## Cr2Te2BrI, sheet
LDA results
near-Fermi-level density of states (DOS, window half-width ≈ 0.4 eV): 0.298 states/eV per atom
spin polarisation near the Fermi level: 74.45 %
highest spin magnetic moment among all atomic sites: 3.443 Bohr magnetons

## Ag2Al in Cm
r²SCAN results
near-Fermi-level density of states (DOS, window half-width ≈ 0.4 eV): 0.261 states/eV per atom

## WRu3Ge4 in #146, neutral Ru_W, 32 atoms per supercell
optB88-vdW results
near-Fermi-level density of states (DOS, window half-width ≈ 0.4 eV): 0.621 states/eV per atom

## Pd5Sn in C2/m, Pt substituting for Pd (site 3 of 3), 1 in 30
r²SCAN results
near-Fermi-level density of states (DOS, window half-width ≈ 0.4 eV): 0.745 states/eV per atom

## Mo3Ir in #223, La_Mo, site fraction 1/24
mBEEF results
near-Fermi-level density of states (DOS, window half-width ≈ 0.4 eV): 1.081 states/eV per atom

## Ti5AgAl4 in #123
r²SCAN results
near-Fermi-level density of states (DOS, window half-width ≈ 0.4 eV): 0.846 states/eV per atom

## YGa3Al2 in P-3m1, neutral Ga vacancy (10-fold site), 36-atom cell
HISS results
remark: doubtful
near-Fermi-level density of states (DOS, window half-width ≈ 0.4 eV): 0.318 states/eV per atom

## A15 Nb3Si, Ca_Nb, site fraction 1/24
HSE results
near-Fermi-level density of states (DOS, window half-width ≈ 0.4 eV): 0.697 states/eV per atom

## TiNbV4 in #216, W_Nb, site fraction 1/4
BLYP results
near-Fermi-level density of states (DOS, window half-width ≈ 0.4 eV): 1.488 states/eV per atom

## TaTi5C4Si2 in #164, neutral V_Ta, 48 atoms per supercell
HISS results
near-Fermi-level density of states (DOS, window half-width ≈ 0.4 eV): 0.241 states/eV per atom

## Sc4PdNi2Ag in #166, neutral V_Ni, 32 atoms per supercell
vdW-DF3-opt2 results
near-Fermi-level density of states (DOS, window half-width ≈ 0.4 eV): 0.811 states/eV per atom

## V3FeGaSe8 in #160, neutral Vac_Se (next to 1 Fe and 2 V), 26 atoms per supercell
r2SCAN+rVV10 results
remark: doubtful: the cells may differ in a second way, such as a distortion that only some of them made, so their differences needn't come from the stated change
near-Fermi-level density of states (DOS, window half-width ≈ 0.4 eV): 0.301 states/eV per atom
spin polarisation near the Fermi level: 20.34 %
total magnetization of the cell: 14.19 Bohr magnetons
highest spin magnetic moment among all atomic sites: 2.831 Bohr magnetons

## YRS in #139, neutral V_Si, 25 atoms per supercell
OFR2 results
remark: doubtful
near-Fermi-level density of states (DOS, window half-width ≈ 0.4 eV): 0.420 states/eV per atom

## TlTe in C2/c, In substituting for Tl, 1 in 16
HSE12 results
remark: doubtful
near-Fermi-level density of states (DOS, window half-width ≈ 0.4 eV): 0.176 states/eV per atom

## D019 MoCo3 in #194
optB86b-vdW results
near-Fermi-level density of states (DOS, window half-width ≈ 0.4 eV): 0.964 states/eV per atom
spin polarisation near the Fermi level: -2.37 %
highest spin magnetic moment among all atomic sites: 0.369 Bohr magnetons

## Hf5CuZn4 in #123, neutral V_Hf (site 1 of 3), 40 atoms per supercell
BEEF-vdW results
near-Fermi-level density of states (DOS, window half-width ≈ 0.4 eV): 0.823 states/eV per atom